First-principles data

- anion-substituted WZ ZnO ([Se] = 4.17% of anions), unstrained single-domain Zn48O46Se2 supercell: r2SCAN+rVV10 (remark: not checked against measurements) piezoelectric constant e33 1.30 C/m², piezoelectric constant e31 -0.62 C/m², piezoelectric constant e15 -0.51 C/m², piezoelectric constant e31,f of a clamped film -1.28 C/m²
- anion-substituted WZ Zn0.67Mg0.33O ([Se] = 2.08% of anions), fully relaxed, single Zn32Mg16O47Se SQS, single domain: PBEsol (remark: not checked against measurements) piezoelectric constant e33 1.41 C/m², piezoelectric constant e31 -0.62 C/m², piezoelectric constant e15 -0.46 C/m², piezoelectric constant e31,f of a clamped film -1.38 C/m²
- La–Si co-doped polar o-phase Hf0.5Zr0.5O2 (Pca2_1) with La on 6.25% and Si on 3.12% of cation sites, compensated by vacancies on 1.56% of O sites, 0 GPa, Zr15Hf14La2SiO63 quasirandom supercell, single configuration, single domain, 1-axis on the long axis, 3-axis on the polarization vector as defined from cubic fluorite: r2SCAN (remark: not checked against measurements) piezoelectric constant e33 -1.01 C/m², piezoelectric constant e31 -1.29 C/m², piezoelectric constant e32 -1.42 C/m², piezoelectric constant e15 0.00 C/m², piezoelectric constant e24 0.75 C/m²
- wurtzite AlN with Sr on 12.5% of the cation sites and Ti on 12.5% of the cation sites, stress-free, one quasi-random Al36Sr6Ti6N48 cell, single domain: r2SCAN+rVV10 (remark: not checked against measurements) piezoelectric constant e33 1.27 C/m², piezoelectric constant e31 -0.44 C/m², piezoelectric constant e15 -0.33 C/m², piezoelectric constant e31,f of a clamped film -0.93 C/m²
- polar orthorhombic Hf0.5Zr0.5O2 (space group 29) with cation-site Be at 6.25% and compensating O vacancies on 3.12% of the O sublattice, 0 GPa, Hf15Zr15Be2O62 quasirandom supercell, single configuration, single domain, 1-axis on the long axis, 3-axis on the polarization vector as defined from cubic fluorite: r2SCAN+rVV10 (remark: not checked against measurements) piezoelectric constant e33 -0.59 C/m², piezoelectric constant e31 -0.83 C/m², piezoelectric constant e32 -1.01 C/m², piezoelectric constant e15 0.03 C/m², piezoelectric constant e24 0.77 C/m²
- polar orthorhombic ZrO2 (space group 29) with cation-site Er at 6.25% and compensating O vacancies on 1.56% of the O sublattice, single-domain (111) epitaxial film at +2% in-plane biaxial strain, single Zr30Er2O63 SQS, 1 ∥ long axis, 3 ∥ polarization defined relative to the fluorite phase: r2SCAN (remark: not checked against measurements) piezoelectric constant e33 -1.39 C/m², piezoelectric constant e31 -2.67 C/m², piezoelectric constant e32 -2.21 C/m², piezoelectric constant e15 -0.38 C/m², piezoelectric constant e24 0.77 C/m²
- wurtzite AlN with Zn on 8.33% of the cation sites and Si on 8.33% of the cation sites, (0001) film at +1% biaxial strain, one quasi-random Al40Zn4Si4N48 cell, single domain: PBEsol (remark: not checked against measurements) piezoelectric constant e33 1.68 C/m², piezoelectric constant e31 -0.55 C/m², piezoelectric constant e15 -0.27 C/m², piezoelectric constant e31,f of a clamped film -1.10 C/m²
- B4 GaN with 4.17% cation deficiency and 4.17% nitrogen deficiency in the form of charge-compensating vacancies, unstrained single-domain Ga46N46 supercell: HSE06 (remark: not checked against measurements) piezoelectric constant e33 0.56 C/m², piezoelectric constant e31 -0.75 C/m², piezoelectric constant e15 -0.27 C/m², piezoelectric constant e31,f of a clamped film -0.89 C/m²
- wurtzite GaN with Li on 12.5% of the cation sites and Zr on 25% of the cation sites, stress-free, one quasi-random Ga30Zr12Li6N48 cell, single domain: PBEsol (remark: not checked against measurements) piezoelectric constant e33 2.87 C/m², piezoelectric constant e31 -0.53 C/m², piezoelectric constant e15 -0.22 C/m², piezoelectric constant e31,f of a clamped film -2.36 C/m²
- Hf0.25Zr0.75O2 (Pca2₁) doped with Ce at 3.12% of the cation sublattice, 0 GPa, Zr24Hf7CeO64 quasirandom supercell, single configuration, single domain, 1-axis on the long axis, 3-axis on the polarization vector as defined from cubic fluorite: r2SCAN (remark: not checked against measurements) piezoelectric constant e33 -1.50 C/m², piezoelectric constant e31 -1.91 C/m², piezoelectric constant e32 -1.81 C/m², piezoelectric constant e15 -0.28 C/m², piezoelectric constant e24 0.70 C/m²
- wurtzite-structure Al0.67Sc0.33N with 16.7% of its cation sites occupied by In, fully relaxed, single Al24Sc16In8N48 SQS, single domain: PBEsol (remark: not checked against measurements) piezoelectric constant e33 2.31 C/m², piezoelectric constant e31 -0.70 C/m², piezoelectric constant e15 -0.28 C/m², piezoelectric constant e31,f of a clamped film -2.20 C/m²
- polar o-HfO2 co-doped with cation-site Al (12.5%) and anion-site F (6.25%), 0 GPa, Hf28Al4O60F4 quasirandom supercell, single configuration, single domain, 1-axis on the long axis, 3-axis on the polarization vector as defined from cubic fluorite: r2SCAN (remark: not checked against measurements; a more distorted form of the stress-free polar phase is lower) piezoelectric constant e33 -1.90 C/m², piezoelectric constant e31 -3.57 C/m², piezoelectric constant e32 -1.91 C/m², piezoelectric constant e15 -0.73 C/m², piezoelectric constant e24 0.39 C/m²
- polar orthorhombic (Pca21) Hf0.5Zr0.5O2 with Y on 3.12% of the cation sites and Ta on 3.12% of the cation sites, 0 GPa, Hf15Zr15YTaO64 quasirandom supercell, single configuration, single domain, 1-axis on the long axis, 3-axis on the polarization vector as defined from cubic fluorite: LDA (remark: not checked against measurements) piezoelectric constant e33 -1.63 C/m², piezoelectric constant e31 -1.30 C/m², piezoelectric constant e32 -1.52 C/m², piezoelectric constant e15 -0.18 C/m², piezoelectric constant e24 0.75 C/m²
- wurtzite Al0.67Sc0.33N with Ga on 16.7% of the cation sites, (0001) film at -1% biaxial strain, one quasi-random Al24Sc16Ga8N48 cell, single domain: LDA (remark: not checked against measurements) piezoelectric constant e33 2.18 C/m², piezoelectric constant e31 -0.77 C/m², piezoelectric constant e15 -0.34 C/m², piezoelectric constant e31,f of a clamped film -2.12 C/m²
- La-doped wurtzite AlN with La on 25% of cation sites, confined to alternate (0001) planes, unstrained single-domain Al36La12N48 supercell: r2SCAN (remark: not checked against measurements) piezoelectric constant e33 0.59 C/m², piezoelectric constant e31 -0.36 C/m², piezoelectric constant e15 -0.64 C/m², piezoelectric constant e31,f of a clamped film -0.57 C/m²
- wurtzite-structure Al0.67Sc0.33N with 16.7% of its cation sites occupied by Y, (0001) layer biaxially strained by -3%, one quasi-random Al24Sc16Y8N48 structure, one polar domain: LDA (remark: not checked against measurements) piezoelectric constant e33 2.33 C/m², piezoelectric constant e31 -0.84 C/m², piezoelectric constant e15 -0.49 C/m², piezoelectric constant e31,f of a clamped film -2.47 C/m²
- Gd–Sc co-doped polar o-phase HfO2 (Pca2_1) with Gd on 6.25% and Sc on 6.25% of cation sites, compensated by vacancies on 3.12% of O sites, 0 GPa, Hf28Gd2Sc2O62 quasirandom supercell, single configuration, single domain, 1-axis on the long axis, 3-axis on the polarization vector as defined from cubic fluorite: HSE06 (remark: not checked against measurements) piezoelectric constant e33 -1.02 C/m², piezoelectric constant e31 -1.24 C/m², piezoelectric constant e32 -1.21 C/m², piezoelectric constant e15 -0.13 C/m², piezoelectric constant e24 0.50 C/m²
- Sc-doped wurtzite GaN with Sc on 16.7% of cation sites, confined to alternate (0001) planes, unstrained single-domain Ga40Sc8N48 supercell: PBEsol (remark: not checked against measurements) piezoelectric constant e33 1.03 C/m², piezoelectric constant e31 -0.44 C/m², piezoelectric constant e15 -0.29 C/m², piezoelectric constant e31,f of a clamped film -0.80 C/m²
- wurtzite ZnO with Hf on 2.08% of the cation sites and compensating vacancies on 2.08% of the cation sites, stress-free, one quasi-random Zn46HfO48 cell, single domain: LDA (remark: not checked against measurements) piezoelectric constant e33 1.51 C/m², piezoelectric constant e31 -0.58 C/m², piezoelectric constant e15 -0.49 C/m², piezoelectric constant e31,f of a clamped film -1.41 C/m²
- (Zn, Hf)-codoped w-AlN with Zn on 16.7% and Hf on 16.7% of cation sites, fully relaxed, single Al32Zn8Hf8N48 SQS, single domain: r2SCAN+rVV10 (remark: not checked against measurements) piezoelectric constant e33 2.11 C/m², piezoelectric constant e31 -0.66 C/m², piezoelectric constant e15 -0.30 C/m², piezoelectric constant e31,f of a clamped film -1.64 C/m²
- wurtzite Al0.75Sc0.25N with Mg on 18.8% of the cation sites and compensating vacancies on 6.25% of the N sites, fully relaxed, single Al27Sc12Mg9N45 SQS, single domain: r2SCAN+rVV10 (remark: not checked against measurements) piezoelectric constant e33 3.74 C/m², piezoelectric constant e31 -0.74 C/m², piezoelectric constant e15 -0.17 C/m², piezoelectric constant e31,f of a clamped film -6.23 C/m²
- Hf0.5Zr0.5O2 (Pca2₁) doped with Ti at 6.25% of the cation sublattice, single-domain (001) epitaxial film at -1% in-plane biaxial strain, single Hf15Zr15Ti2O64 SQS, 1 ∥ long axis, 3 ∥ polarization defined relative to the fluorite phase: r2SCAN+rVV10 (remark: not checked against measurements) piezoelectric constant e33 -1.30 C/m², piezoelectric constant e31 -1.65 C/m², piezoelectric constant e32 -1.88 C/m², piezoelectric constant e15 -0.25 C/m², piezoelectric constant e24 0.80 C/m²
- wurtzite-structure Al0.67Sc0.33N with 8.33% of its cation sites occupied by La, fully relaxed, single Al28Sc16La4N48 SQS, single domain: PBEsol (remark: not checked against measurements) piezoelectric constant e33 2.55 C/m², piezoelectric constant e31 -0.65 C/m², piezoelectric constant e15 -0.44 C/m², piezoelectric constant e31,f of a clamped film -2.23 C/m²
- wurtzite AlN, (0001) film at -1% biaxial strain, single domain: r2SCAN (remark: not checked against measurements) piezoelectric constant e33 1.29 C/m², piezoelectric constant e31 -0.64 C/m², piezoelectric constant e15 -0.37 C/m², piezoelectric constant e31,f of a clamped film -0.97 C/m²